Mg₂AlSbN₄ (space group Pmn2₁), -1.5% strain applied along the [001] axis by PBEsol -> hole conductivity effective mass (directional harmonic mean) 1.434 m₀, energy difference ΔE with respect to the unstrained lattice 1.734 meV atom⁻¹, stress along the uniaxial loading direction (positive for tension) -2.795 GPa